Simulation summary

formula & symmetry & method & hole effective mass m$_h$* harmonically averaged over directions [m₀] & E$_{mix}$ (ref. BiSe$_2$ and BiS$_2$, both C2/m) [meV atom⁻¹] \\
\hline
Bi2SeS3 & Cm & rev-vdW-DF2 & 0.322 & 2.955 \\